Relaxed structures from a DFT study of one Ga atom on free-standing monolayer InSe with one Se vacancy in the upper face

They can include metastable forms and reference structures, such as a clean host or a free molecule. Learned potentials proposed many of the starting structures, and made any amorphous part.

A slab (GaIn32Se31, net moment 1 μB), relaxed in r2SCAN+rVV10:
64
Lattice="16.0297 0 0 -8.0149 13.8821 0 0 0 19" pbc="T T F"
Se 8.003 13.844 6.228
Se 3.98 0 6.349
Se 1.978 3.528 6.317
Se 7.997 0.019 6.445
Se -1.996 3.482 6.363
Se 5.993 3.453 6.406
Se 10.014 3.452 6.408
Se 7.998 6.902 6.385
Se 12.02 6.926 6.388
Se -0.015 6.983 6.374
Se 3.994 6.955 6.387
Se -2.017 10.425 6.358
Se 1.988 10.432 6.374
Se 5.996 10.4 6.362
Se 9.993 10.381 6.364
Se 4.003 13.881 6.386
In 1.933 1.18 7.543
In 14.079 1.135 7.603
In 3.977 4.631 7.641
In -0.009 4.665 7.641
In 10.002 8.074 7.643
In -4.039 11.562 7.611
In 4.006 11.562 7.65
In 7.998 11.592 7.633
In 5.947 1.139 7.674
In 10.038 1.145 7.697
In 8.005 4.599 7.679
In 12.033 4.608 7.661
In -2.023 8.122 7.654
In 1.991 8.124 7.656
In 6.01 8.1 7.651
In -0.019 11.56 7.664
In 1.539 1.259 10.313
In 14.455 1.099 10.396
In 3.98 4.64 10.426
In 12.054 4.576 10.448
In -0.014 4.727 10.434
In 10 8.028 10.425
In 6.028 8.094 10.435
In -2.037 8.151 10.444
In 2.004 8.155 10.445
In -4.087 11.562 10.39
In -0.025 11.583 10.448
In 4.042 11.582 10.434
In 10.111 1.139 10.487
In 5.886 1.154 10.471
In 8.007 4.569 10.468
In 7.981 11.729 10.461
Se 3.634 0.033 11.593
Se 12.274 0.035 11.644
Se 7.982 0.026 11.698
Se -1.94 3.428 11.687
Se 1.961 3.515 11.687
Se 5.957 3.457 11.739
Se 10.04 3.452 11.749
Se 8.001 6.894 11.725
Se 12.03 6.912 11.71
Se -0.018 7.027 11.725
Se 3.999 6.961 11.704
Se 6.027 10.408 11.71
Se 9.975 10.367 11.663
Se -2.069 10.478 11.715
Se 2.008 10.473 11.723
Ga -7.188 13.474 12.772

A slab (GaIn32Se31, net moment 1 μB), relaxed in r2SCAN+rVV10:
64
Lattice="16.0297 0 0 -8.0149 13.8821 0 0 0 19" pbc="T T F"
Se 8.016 13.838 6.229
Se -1.99 3.524 6.316
Se 4.023 13.877 6.348
Se 8.021 0.015 6.447
Se 6.003 3.447 6.409
Se 10.024 3.447 6.406
Se 1.983 3.476 6.363
Se 3.997 6.921 6.387
Se 8.02 6.897 6.385
Se -4.007 6.95 6.386
Se 0.003 6.979 6.374
Se -2.001 10.428 6.373
Se 2.004 10.42 6.358
Se 6.025 10.376 6.364
Se 10.02 10.396 6.364
Se -4.016 13.876 6.386
In 14.085 1.176 7.542
In 1.939 1.13 7.604
In 12.041 4.627 7.64
In -0.003 4.66 7.64
In 6.015 8.068 7.642
In -4.019 11.557 7.65
In 4.027 11.557 7.611
In 8.019 11.588 7.636
In 5.979 1.14 7.698
In 10.072 1.134 7.674
In 3.984 4.603 7.66
In 8.013 4.594 7.68
In -2.004 8.12 7.655
In 2.01 8.117 7.654
In 10.007 8.095 7.65
In 0.007 11.555 7.665
In 14.48 1.254 10.311
In 1.562 1.099 10.398
In 3.964 4.573 10.447
In 12.038 4.635 10.424
In 0.003 4.724 10.434
In 6.017 8.021 10.424
In 2.025 8.147 10.443
In 9.989 8.088 10.435
In -2.017 8.151 10.444
In -4.055 11.577 10.434
In 0.011 11.578 10.448
In 4.075 11.557 10.39
In 5.904 1.134 10.488
In 10.133 1.148 10.471
In 8.011 4.563 10.468
In 8.034 11.72 10.464
Se 3.74 0.031 11.644
Se 12.387 0.028 11.593
Se 8.035 0.022 11.698
Se 1.928 3.428 11.689
Se 5.977 3.447 11.75
Se -1.973 3.51 11.685
Se 10.061 3.452 11.738
Se 3.987 6.907 11.71
Se 8.016 6.888 11.726
Se -4.011 6.955 11.703
Se 0.006 7.024 11.723
Se 6.04 10.358 11.664
Se 9.99 10.402 11.71
Se -2.022 10.468 11.723
Se 2.055 10.474 11.715
Ga 7.175 13.467 12.771

A slab (GaIn32Se31, net moment 1 μB), relaxed in r2SCAN+rVV10:
64
Lattice="16.0297 0 0 -8.0149 13.8821 0 0 0 19" pbc="T T F"
Se -7.966 13.864 6.099
Se 1.998 3.522 6.19
Se 3.991 6.948 6.247
Se -2.022 10.403 6.242
Se 1.967 10.402 6.22
Se 6 10.402 6.197
Se 10.013 10.385 6.225
Se -3.965 13.872 6.176
Se 8.028 0.002 6.28
Se 12.057 -0.001 6.271
Se -1.982 3.443 6.289
Se 6.025 3.47 6.268
Se 10.039 3.456 6.291
Se -0.021 6.94 6.259
Se 8.026 6.917 6.266
Se 12.014 6.907 6.306
In 2.023 1.167 7.424
In 5.994 1.145 7.527
In 10.052 1.132 7.537
In 14.133 1.095 7.533
In 0.014 4.627 7.546
In 3.995 4.622 7.507
In -2.013 8.102 7.54
In 1.981 8.102 7.52
In 6.01 8.106 7.475
In 10.014 8.104 7.546
In 3.992 11.539 7.467
In -4.029 11.581 7.489
In -0.023 11.555 7.521
In 8.011 11.6 7.465
In 8.028 4.61 7.553
In 12.055 4.587 7.578
In 1.733 1.249 10.24
In 3.937 11.533 10.246
In 14.705 0.908 10.277
In 5.916 1.159 10.318
In 10.014 1.162 10.328
In 4.002 4.625 10.294
In 8.042 4.601 10.341
In 0.003 4.65 10.341
In 6.012 8.017 10.261
In -2.046 8.127 10.324
In 1.967 8.111 10.311
In 9.975 8.151 10.333
In -4.112 11.625 10.274
In -0.07 11.571 10.309
In 7.842 11.855 10.279
In 12.094 4.537 10.364
Se 12.218 0.009 11.431
Se 3.799 0.068 11.511
Se 14.125 3.293 11.547
Se 9.851 10.544 11.517
Se 7.975 0.007 11.579
Se 10.043 3.441 11.64
Se 2.018 3.516 11.61
Se 6.002 3.473 11.589
Se 8 6.932 11.604
Se 11.993 6.925 11.576
Se -0.038 6.977 11.604
Se 3.989 6.952 11.569
Se 1.951 10.434 11.589
Se 5.942 10.369 11.558
Se -2.109 10.461 11.575
Ga 6.281 12.811 12.901

A slab (GaIn32Se31, net moment 1 μB), relaxed in r2SCAN+rVV10:
64
Lattice="16.0297 0 0 -8.0149 13.8821 0 0 0 19" pbc="T T F"
Ga -0.031 2.269 5.959
Se -5.996 10.382 7.537
Se -7.962 13.869 7.537
Se 4.023 0.012 7.573
Se 10.048 3.448 7.635
Se 1.98 3.494 7.627
Se 6.021 3.465 7.62
Se -0.009 6.933 7.629
Se 3.993 6.937 7.621
Se 8.021 6.921 7.604
Se 12.033 6.91 7.639
Se -2.006 10.414 7.595
Se 1.998 10.417 7.614
Se 5.977 10.395 7.553
Se 8.044 0.014 7.652
Se -1.959 3.428 7.742
Se 4.066 13.88 7.667
In -4.027 11.573 8.843
In 6.006 1.142 8.902
In 10.065 1.138 8.94
In 4.052 4.643 8.906
In 8.035 4.616 8.894
In -2.006 8.117 8.898
In 1.992 8.114 8.9
In 6.018 8.107 8.861
In 10.017 8.108 8.874
In 4.015 11.544 8.912
In 8.015 11.471 8.886
In -0.008 11.563 8.894
In 14.098 1.05 9.048
In 2.047 1.134 8.959
In 11.989 4.633 8.962
In 0.026 4.683 9.008
In 6.016 8.101 11.646
In -4.114 11.631 11.629
In 10.13 1.129 11.728
In 5.931 1.155 11.691
In 3.991 4.615 11.696
In 8.048 4.606 11.681
In -2.038 8.147 11.683
In 1.974 8.128 11.689
In 9.973 8.159 11.664
In -0.048 11.583 11.678
In 3.998 11.563 11.706
In 7.795 11.843 11.714
In 14.62 0.826 11.808
In 1.632 1.211 11.771
In 12.095 4.554 11.751
In 0.001 4.668 11.796
Se 8.007 0.023 12.924
Se 12.218 0.001 12.921
Se 3.812 0.061 12.889
Se 14.102 3.322 12.942
Se 6.016 3.476 12.944
Se 8.01 6.933 12.93
Se 11.994 6.95 12.918
Se 3.998 6.954 12.917
Se -2.104 10.477 12.925
Se 9.866 10.533 12.86
Se 2.018 3.534 13.041
Se 10.042 3.453 12.985
Se -0.04 7.016 12.993
Se 1.957 10.439 12.962
Se 5.966 10.362 12.978

A slab (GaIn32Se31, net moment 1 μB), relaxed in r2SCAN+rVV10:
64
Lattice="16.0297 0 0 -8.0149 13.8821 0 0 0 19" pbc="T T F"
Ga 8.025 11.569 5.885
Se 1.993 3.494 7.603
Se -2.022 10.411 7.645
Se 8.059 13.757 7.639
Se -3.964 13.881 7.584
Se 8.043 0.008 7.676
Se -1.967 3.408 7.716
Se 6.026 3.468 7.653
Se 10.047 3.451 7.675
Se -0.009 6.94 7.661
Se 8.022 6.916 7.66
Se 12.02 6.914 7.699
Se 4.011 6.955 7.669
Se 2.014 10.417 7.662
Se 6.046 10.43 7.705
Se 9.975 10.411 7.694
Se 4.042 13.872 7.699
In 2.062 1.17 8.903
In 6.017 1.151 8.928
In 3.998 4.612 8.907
In 8.036 4.595 8.943
In -2.002 8.104 8.943
In 1.989 8.102 8.94
In 6.03 8.068 8.948
In -3.997 11.61 8.919
In -0.009 11.564 8.925
In 10.049 1.147 8.973
In 14.08 1.088 9.033
In 0.021 4.627 8.961
In 12.057 4.583 8.972
In 10.009 8.058 8.966
In 3.987 11.577 8.988
In 8.019 11.54 9.228
In 1.648 1.232 11.718
In 5.93 1.16 11.719
In 3.999 4.618 11.693
In 8.046 4.6 11.731
In -2.036 8.138 11.726
In 1.974 8.12 11.727
In 6.018 8.11 11.738
In -4.121 11.628 11.709
In -0.049 11.585 11.71
In 14.598 0.89 11.812
In 10.118 1.134 11.762
In 12.085 4.554 11.76
In 0.001 4.663 11.754
In 9.971 8.16 11.76
In 4.006 11.563 11.786
In 7.804 11.908 12.04
Se 3.797 0.082 12.909
Se 7.999 0.023 12.959
Se 12.215 0.021 12.952
Se -1.919 3.342 12.968
Se 2.012 3.529 13.025
Se 6.006 3.475 12.98
Se 10.045 3.452 13.027
Se 3.99 6.939 12.959
Se 8.007 6.921 13.004
Se 12.001 6.937 12.968
Se -0.037 6.99 13.012
Se 1.947 10.436 13
Se -2.094 10.474 12.968
Se 9.91 10.508 13.004
Se 5.922 10.342 13.115

A slab (GaIn32Se31, net moment 1 μB), relaxed in r2SCAN+rVV10:
64
Lattice="16.0297 0 0 -8.0149 13.8821 0 0 0 19" pbc="T T F"
Ga 6.03 12.742 5.94
Se -2.003 3.488 7.621
Se -5.993 10.402 7.613
Se 5.987 10.395 7.641
Se 7.935 13.834 7.606
Se 7.983 0.008 7.69
Se 1.966 3.425 7.709
Se 5.978 3.453 7.67
Se 10.004 3.47 7.661
Se -4.003 6.942 7.662
Se 0.006 6.94 7.657
Se 3.997 6.911 7.687
Se 8.005 6.929 7.661
Se -2.003 10.418 7.659
Se 2.009 10.416 7.651
Se -4.068 13.875 7.707
Se 3.986 13.876 7.657
In 7.984 4.61 8.938
In 12.031 4.622 8.923
In -1.994 8.104 8.935
In 1.994 8.101 8.941
In 10.019 8.109 8.919
In -0.002 11.56 8.943
In 5.957 1.148 8.969
In 9.964 1.181 8.964
In 14.008 1.214 9.002
In -0.025 4.634 8.963
In 3.972 4.588 8.97
In 6.003 8.043 8.96
In -4.018 11.546 8.96
In 8.05 11.513 8.993
In 3.983 11.552 8.97
In 1.955 1.13 9.058
In 7.974 4.602 11.725
In 12.032 4.625 11.709
In -1.977 8.116 11.725
In 2.032 8.138 11.727
In 10.021 8.106 11.704
In 0.046 11.577 11.727
In 4.107 11.625 11.748
In 1.4 0.82 11.822
In 5.903 1.138 11.758
In 10.103 1.159 11.757
In 14.39 1.23 11.814
In 3.939 4.549 11.758
In -0.003 4.654 11.758
In 6.054 8.171 11.752
In -3.997 11.554 11.754
In 8.248 11.838 11.807
Se 3.814 0.006 12.937
Se 1.918 3.316 12.943
Se 8.021 0.022 12.963
Se 12.217 0.074 12.952
Se 5.981 3.453 13.027
Se 10.014 3.485 12.986
Se -3.995 6.949 12.967
Se 4.03 6.94 12.961
Se 8.024 6.93 12.98
Se 0.038 6.986 13.009
Se -1.954 10.429 13.006
Se 2.085 10.462 12.997
Se 6.167 10.536 12.956
Se -2.016 3.554 13.06
Se -5.953 10.358 13.057

A slab (GaIn32Se31, net moment 1 μB), relaxed in r2SCAN+rVV10:
64
Lattice="16.0297 0 0 -8.0149 13.8821 0 0 0 19" pbc="T T F"
Se -5.95 10.36 6.684
Se 5.947 10.358 6.681
Se 3.97 13.85 6.739
Se -1.982 3.512 6.753
Se 1.972 3.501 6.773
Se 5.984 3.451 6.838
Se 10.035 3.454 6.833
Se -3.976 6.928 6.761
Se 3.972 6.919 6.766
Se 8.013 6.936 6.82
Se -3.988 13.848 6.762
Se -0.01 13.875 6.789
Se -0.001 6.92 6.868
Se -2.022 10.424 6.859
Se 2.017 10.423 6.855
In 5.958 8.086 8.041
In 10.067 8.086 8.041
In 6.011 1.119 8.091
In 10.008 1.117 8.079
In -0.01 4.597 8.143
In 3.977 4.643 8.084
In 8.011 4.614 8.075
In 12.047 4.648 8.073
In -2.015 8.096 8.1
In 2.012 8.097 8.098
In -4.073 11.561 8.102
In -0.001 11.578 8.099
In 4.068 11.571 8.089
Se 7.994 13.801 8.055
In 2.298 1.321 8.206
In 13.684 1.346 8.206
In 8.012 10.989 8.227
Ga 8.01 13.856 10.621
In 8.012 4.618 10.849
In 5.988 8.104 10.837
In 10.046 8.096 10.838
In 6.005 1.136 10.886
In 10.028 1.137 10.875
In 3.998 4.672 10.879
In 12.029 4.673 10.869
In -2.023 8.117 10.881
In 2.026 8.119 10.878
In -4.076 11.595 10.911
In 0.003 11.594 10.876
In 4.084 11.605 10.899
In 2.192 1.374 11.018
In 13.85 1.385 11.011
In -0.005 4.631 10.951
In 8.035 11.317 11.014
Se 6 3.473 12.122
Se 10.027 3.473 12.112
Se 8.015 6.946 12.081
Se 0.002 6.99 12.144
Se -2.016 10.444 12.125
Se 2.028 10.447 12.118
Se 8.018 0.014 12.171
Se -4.011 6.955 12.169
Se 4.013 6.959 12.169
Se 11.982 0.001 12.259
Se -2.043 3.632 12.318
Se 2.033 3.623 12.319
Se -5.932 10.302 12.28
Se 5.948 10.318 12.265
Se -3.964 13.876 12.271

A slab (GaIn32Se31, net moment 1 μB), relaxed in r2SCAN+rVV10:
64
Lattice="16.0297 0 0 -8.0149 13.8821 0 0 0 19" pbc="T T F"
Se 4.019 0.003 6.203
Se 2 3.438 6.219
Se 14.034 3.427 6.234
Se 6.034 3.466 6.25
Se -0.023 6.915 6.238
Se 4.006 6.936 6.248
Se -2.044 10.386 6.221
Se 1.985 10.376 6.238
Se 3.994 13.839 6.203
Se 8.036 13.752 6.179
Se 10.031 3.448 6.268
Se 8.021 6.926 6.253
Se 11.984 6.93 6.304
Se 6.066 10.444 6.285
Se 9.893 10.464 6.321
Se 0.005 13.859 6.257
Ga 7.966 11.602 7.369
In 1.983 1.106 7.508
In 6.008 1.143 7.508
In 10.043 1.12 7.521
In 14.052 1.076 7.481
In 0.003 4.593 7.505
In 4 4.6 7.499
In 8.034 4.615 7.539
In 12.049 4.582 7.542
In -2.012 8.087 7.524
In 1.981 8.066 7.517
In 6.02 8.094 7.515
In 9.979 8.124 7.55
In -0.03 11.532 7.507
In -4.031 11.587 7.484
In 3.985 11.553 7.515
In 7.719 11.841 9.992
In 14.317 0.726 10.26
In 1.82 1.075 10.334
In 10.083 1.112 10.31
In 6.037 1.164 10.293
In 12.099 4.506 10.336
In 0.006 4.552 10.289
In 4.019 4.591 10.286
In 8.063 4.622 10.328
In 1.958 8.037 10.306
In -2.03 8.076 10.307
In 5.998 8.067 10.296
In 9.961 8.139 10.341
In -0.06 11.529 10.3
In 3.914 11.512 10.305
In -4.037 11.616 10.259
Se 9.782 10.673 11.385
Se 3.999 0.025 11.549
Se 14.13 3.176 11.487
Se 6.002 10.418 11.486
Se 2.022 3.439 11.569
Se 10.052 3.423 11.601
Se 6.039 3.47 11.578
Se -0.05 6.87 11.577
Se 3.99 6.911 11.57
Se 8 6.942 11.62
Se 11.993 6.905 11.56
Se 1.925 10.349 11.588
Se -2.092 10.398 11.577
Se 4.073 13.817 11.569
Se 0.02 13.852 11.56
In -7.39 13.322 12.821

A slab (GaIn32Se31, net moment 1 μB), relaxed in r2SCAN+rVV10:
64
Lattice="16.0297 0 0 -8.0149 13.8821 0 0 0 19" pbc="T T F"
Se 8.007 13.792 6.22
Se 5.993 3.423 6.336
Se 10.022 3.423 6.335
Se -1.988 3.459 6.282
Se 1.976 3.479 6.263
Se 3.988 6.91 6.295
Se 8.004 6.863 6.281
Se 12.032 6.898 6.29
Se -0.009 6.954 6.3
Se -2.005 10.402 6.273
Se 1.991 10.406 6.285
Se 6.009 10.367 6.287
Se 9.997 10.361 6.295
Se -4.03 13.872 6.267
Se 4.013 13.868 6.287
Se -0.01 13.878 6.382
In 1.949 1.14 7.522
In 14.07 1.122 7.548
In 10.008 8.038 7.533
In 6.011 8.053 7.542
In 4.01 11.549 7.539
In -4.024 11.552 7.517
In 5.951 1.112 7.614
In 10.055 1.116 7.622
In -0.007 4.635 7.571
In 3.973 4.596 7.572
In 8.008 4.57 7.597
In 12.043 4.587 7.578
In -2.019 8.098 7.567
In 2.001 8.098 7.57
In -0.01 11.533 7.589
In 8.001 11.535 7.6
In 14.487 1.113 10.332
In 1.525 1.179 10.296
In 6.034 8.024 10.323
In 9.99 7.98 10.313
Ga 7.983 11.536 10.254
In -4.083 11.588 10.292
In 4.068 11.588 10.317
In 5.874 1.115 10.411
In 10.138 1.11 10.415
In 8.008 4.529 10.386
In 3.971 4.6 10.36
In 12.053 4.576 10.367
In -0.01 4.708 10.365
In -2.038 8.137 10.357
In 2.018 8.138 10.358
In -0.012 11.559 10.376
Se 9.871 10.399 11.437
Se 6.142 10.417 11.485
Se 3.658 0.011 11.556
Se 8 0.004 11.617
Se 12.317 0.011 11.573
Se -1.952 3.444 11.623
Se 1.951 3.477 11.623
Se 4.005 6.938 11.627
Se 8.006 6.862 11.642
Se 12.02 6.919 11.632
Se -0.011 7.023 11.637
Se -2.083 10.463 11.627
Se 2.053 10.461 11.63
Se 5.961 3.43 11.664
Se 10.049 3.429 11.668
In 8.385 13.112 12.78

A slab (GaIn32Se31, net moment 1 μB), relaxed in r2SCAN+rVV10:
64
Lattice="16.0297 0 0 -8.0149 13.8821 0 0 0 19" pbc="T T F"
Se 14.014 3.459 6.106
Se 7.975 6.889 6.131
Se 11.999 6.934 6.136
Se -2.02 10.387 6.107
Se 2.01 10.39 6.124
Se 7.94 13.709 6.059
Se -4.066 13.867 6.125
Se 3.945 13.861 6.066
Se 1.945 3.415 6.167
Se 5.962 3.434 6.176
Se 9.98 3.447 6.158
Se -0.014 6.921 6.151
Se 3.994 6.908 6.18
Se 6.084 10.422 6.189
Se 9.904 10.431 6.166
Se -0.043 13.87 6.179
Ga 7.99 11.566 7.271
In 1.879 1.056 7.41
In 5.937 1.113 7.429
In 10.012 1.124 7.422
In 13.993 1.099 7.356
In -0.04 4.603 7.44
In 3.943 4.576 7.448
In 7.973 4.59 7.436
In 12.012 4.598 7.394
In -2.019 8.086 7.407
In 1.986 8.088 7.422
In 6.008 8.084 7.43
In 9.968 8.08 7.371
In -4.038 11.547 7.359
In -0.009 11.531 7.4
In 4.013 11.578 7.382
In 8.156 11.792 9.926
In 1.309 0.884 10.147
In -3.973 11.547 10.136
In 5.943 1.137 10.223
In 10.087 1.14 10.213
In 14.302 1.216 10.172
In 3.907 4.536 10.237
In -0.027 4.637 10.233
In 7.958 4.578 10.225
In 12.007 4.604 10.184
In 9.983 7.972 10.152
In -2.005 8.1 10.197
In 2.016 8.117 10.206
In 6.029 8.12 10.214
In 0.033 11.552 10.19
In 4.075 11.617 10.163
Se 10.006 10.366 11.339
Se 6.19 10.545 11.321
Se -4.257 13.879 11.349
Se 12.205 0.049 11.418
Se 1.89 3.288 11.424
Se 5.95 3.428 11.516
Se 10 3.457 11.476
Se 13.99 3.503 11.509
Se 4.006 6.919 11.46
Se 7.994 6.902 11.502
Se 12.013 6.931 11.463
Se 0.007 6.971 11.486
Se -1.994 10.425 11.473
Se 2.075 10.449 11.462
Se -0.004 13.874 11.451
In -6.609 12.841 12.941

A slab (GaIn32Se31, net moment 1 μB), relaxed in r2SCAN+rVV10:
64
Lattice="16.0297 0 0 -8.0149 13.8821 0 0 0 19" pbc="T T F"
Se 0.036 0.026 6.23
Se 3.966 13.848 6.316
Se 4.021 0.011 6.366
Se -1.993 3.464 6.352
Se 2.04 3.481 6.365
Se 6.051 3.492 6.388
Se 10.041 3.481 6.407
Se -0.008 6.94 6.361
Se 12.012 6.932 6.448
Se 4.02 6.964 6.39
Se 8.032 6.964 6.41
Se -6.011 10.426 6.387
Se -2.017 10.405 6.375
Se 1.971 10.394 6.375
Se 5.994 10.43 6.362
Se -0.008 13.881 6.389
In 14.037 1.101 7.544
In 1.987 1.149 7.634
In 10.028 1.146 7.642
In 0.019 4.62 7.614
In 4.034 4.642 7.644
In 3.977 11.559 7.64
In 8.004 11.642 7.603
In 6.008 1.172 7.653
In 8.043 4.649 7.681
In 12.066 4.598 7.679
In -1.99 8.102 7.667
In 1.99 8.087 7.655
In 6.021 8.136 7.661
In 10.017 8.138 7.699
In -4.005 11.587 7.652
In -0.02 11.562 7.657
In 14.169 0.725 10.314
In 10.02 1.144 10.427
In 6.005 1.19 10.438
In 0.042 4.58 10.393
In 4.074 4.662 10.427
In 1.972 8.059 10.444
In 6.038 8.17 10.448
In 3.927 11.523 10.433
In -4.039 11.608 10.436
In -0.053 11.557 10.446
In 7.851 11.985 10.397
In 1.882 1.065 10.461
In 12.086 4.538 10.476
In 8.068 4.667 10.47
In -2.007 8.086 10.451
In 9.986 8.205 10.49
Se 14.182 3.15 11.597
Se 9.861 10.629 11.647
Se 3.999 0.031 11.712
Se 8.001 0 11.706
Se 10.054 3.447 11.741
Se 2.061 3.471 11.665
Se 6.056 3.499 11.727
Se -0.027 6.87 11.717
Se 12.013 6.917 11.702
Se 4.027 6.98 11.71
Se -2.062 10.403 11.725
Se 1.936 10.37 11.724
Se 6.015 10.508 11.688
Se 3.99 13.84 11.686
Se 8.017 6.987 11.751
Ga -0.059 0.917 12.77

A slab (GaIn32Se31, net moment 1 μB), relaxed in r2SCAN+rVV10:
64
Lattice="16.0297 0 0 -8.0149 13.8821 0 0 0 19" pbc="T T F"
Se 4.065 0.026 6.696
Se 11.956 0.026 6.694
Se -2.034 3.582 6.709
Se 2.03 3.58 6.713
Se 8.011 0.023 6.797
Se -0.005 0.067 6.831
Se 6.013 3.528 6.822
Se 10.014 3.528 6.824
Se -4.039 7.021 6.795
Se -0.002 7 6.826
Se 4.032 7.021 6.794
Se -2.022 10.432 6.817
Se 2.019 10.432 6.816
Se 8.012 7.016 6.907
Se 6.105 10.555 6.946
Se 9.922 10.554 6.943
In 2.107 1.259 7.964
In 13.912 1.262 7.962
In -0.003 4.652 8.016
Ga 8.014 11.766 7.984
In 6.008 1.193 8.054
In 10.015 1.192 8.055
In 4.005 4.717 8.071
In 8.013 4.672 8.114
In 12.021 4.717 8.07
In -2.035 8.12 8.095
In 2.029 8.121 8.096
In -0.001 11.586 8.073
In -3.993 11.661 8.086
In 3.989 11.663 8.086
In 6.017 8.172 8.196
In 10.005 8.172 8.198
In 8.016 10.019 10.084
In 8.01 13.018 10.596
In 2.136 1.071 10.769
In 13.886 1.071 10.766
In 6.021 1.166 10.843
In 10.001 1.167 10.844
In -0.002 4.551 10.799
In 3.97 4.608 10.873
In 8.012 4.646 10.892
In 12.06 4.606 10.873
In -1.998 8.063 10.887
In 1.996 8.064 10.888
In -0.001 11.55 10.861
In -3.991 11.574 10.866
In 3.985 11.578 10.866
In 5.838 8.003 10.999
In 10.192 7.998 11.001
Se 6.069 10.496 12.028
Se 9.96 10.488 12.032
Se 1.967 3.34 12.084
Se 14.062 3.337 12.084
Se 5.996 3.471 12.134
Se 10.03 3.473 12.132
Se -0.001 6.853 12.114
Se -1.998 10.389 12.144
Se 1.996 10.389 12.145
Se -0.004 13.879 12.12
Se 11.958 0 12.179
Se 8.013 6.954 12.165
Se -3.95 13.88 12.178
Se -3.877 6.843 12.306
Se 3.878 6.847 12.306

A slab (GaIn32Se31, net moment 1 μB), relaxed in r2SCAN+rVV10:
64
Lattice="16.0297 0 0 -8.0149 13.8821 0 0 0 19" pbc="T T F"
Se -2.014 3.505 6.694
Se 1.996 3.507 6.691
Se -3.958 13.812 6.681
Se -0.008 13.824 6.731
Se 3.942 13.81 6.686
Se 5.994 3.442 6.801
Se 10.018 3.442 6.802
Se -0.011 6.902 6.848
Se 8.006 6.947 6.811
Se 4.021 6.974 6.765
Se 11.989 6.972 6.768
Se -2.06 10.396 6.86
Se 2.039 10.396 6.862
Se 6.096 10.477 6.905
Se 9.913 10.475 6.905
Se 8.011 13.824 7.948
In 6.023 1.091 8.025
In 9.99 1.091 8.027
In 12.032 4.649 8.03
In 3.98 4.652 8.027
In -0.008 4.545 8.07
In 8.006 4.61 8.052
In -2.029 8.065 8.092
In 2.009 8.064 8.091
In 6.005 8.098 8.096
In 10.005 8.097 8.098
In -0.011 11.546 8.078
In -4.049 11.613 8.138
In 4.028 11.609 8.141
In 13.612 1.345 8.185
In 2.415 1.355 8.192
Ga 8.004 11.328 8.179
In 6.045 1.095 10.82
In 9.963 1.094 10.822
In 3.986 4.615 10.824
In 8.006 4.602 10.827
In 12.026 4.613 10.827
In 7.998 11.047 10.817
In 8.004 13.83 10.789
In -0.009 4.497 10.877
In -2.021 8.036 10.87
In 2 8.035 10.87
In 5.964 8.025 10.885
In 10.044 8.028 10.888
In -0.012 11.534 10.864
In -4.033 11.571 10.94
In 4.01 11.566 10.943
In 2.366 1.219 10.994
In 13.635 1.214 10.986
Se 5.999 3.429 12.064
Se 10.012 3.428 12.066
Se -0.011 6.855 12.102
Se 8.005 6.896 12.134
Se -2.005 10.353 12.13
Se 1.98 10.351 12.131
Se -0.011 13.838 12.147
Se 2.048 3.521 12.235
Se 13.966 3.512 12.233
Se 3.989 6.886 12.173
Se 12.021 6.886 12.174
Se 5.943 10.295 12.25
Se 10.061 10.301 12.247
Se -3.805 13.82 12.317
Se 3.785 13.817 12.319

A slab (GaIn32Se31, net moment 1 μB), relaxed in r2SCAN+rVV10:
64
Lattice="16.0297 0 0 -8.0149 13.8821 0 0 0 19" pbc="T T F"
Se 3.963 6.9 6.748
Se 12.029 6.898 6.749
Se 5.974 3.428 6.803
Se 10.019 3.428 6.803
Se -1.996 3.461 6.775
Se 1.96 3.462 6.772
Se -0.019 6.914 6.835
Se 7.996 6.89 6.752
Se -2.032 10.399 6.82
Se 1.995 10.399 6.82
Se 5.987 10.365 6.757
Se 10.005 10.364 6.757
Se -4.023 13.848 6.764
Se 3.988 13.848 6.767
Se -0.017 13.853 6.792
Se 8 13.758 7.226
In 7.997 4.589 8.045
In 5.976 8.046 8.009
In 10.017 8.046 8.01
In 5.985 1.108 8.067
In 10.009 1.108 8.068
In 2.095 1.197 8.128
In 13.905 1.192 8.125
In -0.017 4.594 8.105
In 3.966 4.607 8.055
In 12.026 4.607 8.056
In -2.039 8.076 8.073
In 2.002 8.076 8.073
In -4.065 11.548 8.065
In -0.019 11.549 8.084
In 4.028 11.546 8.066
In 7.996 11.25 8.259
In 7.997 4.579 10.826
In 4.003 4.668 10.846
In 11.989 4.668 10.848
In 5.988 8.019 10.793
In 10.003 8.021 10.794
In 6.001 1.117 10.856
In 9.992 1.117 10.858
In 2.202 1.393 10.913
In 13.787 1.39 10.91
In -0.018 4.641 10.905
In -2.05 8.103 10.856
In 2.012 8.102 10.856
Ga 7.991 11.197 10.892
In -4.103 11.578 10.857
In -0.02 11.559 10.868
In 4.063 11.576 10.859
In 7.998 13.687 11.374
Se 5.985 3.446 12.105
Se 10.008 3.446 12.107
Se 7.996 6.889 12.085
Se -0.02 6.985 12.124
Se 6.047 10.301 12.088
Se 9.941 10.306 12.086
Se -2.065 10.425 12.111
Se 2.024 10.424 12.112
Se 4 6.949 12.153
Se 11.991 6.949 12.154
Se -3.987 13.865 12.206
Se -0.019 13.865 12.157
Se 3.95 13.863 12.208
Se -2.062 3.615 12.251
Se 2.027 3.62 12.252
